| formula | symmetry | method | remark | result |
|---|---|---|---|---|
| monoclinic C6H8N2O4S | P21/m | r²SCAN+rVV10 | - | calculated band gap 3.77 eV |
| weberite-type Ag2F7GaMg | - | r2SCAN | - | electron density of states mass 0.54 m_e; effective density of conduction states at 300 K 1e+19 per cm³; distance to the next conduction band 3.39 eV; hole mass 37 m_e; hole density of states mass 23 m_e; effective density of valence states at 300 K 2.8e+21 per cm³ |
| hexagonal AsSc2Se | P63/mmc | r2SCAN | metallic, and in good metals electrons carry most of the heat | electronic thermal conductivity by Wiedemann Franz at 300 K 28 W/(m K); bulk over shear modulus 1.51; longitudinal sound speed 5.85 km/s; transverse sound speed 3.47 km/s; mean sound speed 3.84 km/s; Debye temperature 417 K; minimum lattice thermal conductivity 0.95 W/(m K) |
| monoclinic Np2RbS8Sb | Cm | r²SCAN+rVV10 | - | other spins edge below the valence band top 0.91 eV; other spins edge above the conduction band bottom 1.00 eV |
| Ni2MnTe6 | C2/m | r²SCAN+rVV10 | - | net magnetic moment 0.00 μB/atom |
| monoclinic ordered GeTe0.75S0.25 | P2/c | r²SCAN+rVV10 | - | electron mass (at 14° from [10−1]) 0.059 m_e; electron mass (at 13° from [101]) 0.36 m_e; electron mass (along b) 1.1 m_e |
| monoclinic ordered CsBeAs0.5P0.5 | Cm | HSE06 | - | calculated band gap 2.26 eV |
| orthorhombic B6Ho2Ni3 | Cmmm | r2SCAN | - | absorption of a small sphere in water (400 to 700 nm) 19 μm²/μm³; absorption of a small sphere in water (700 to 1350 nm) 4.6 μm²/μm³ |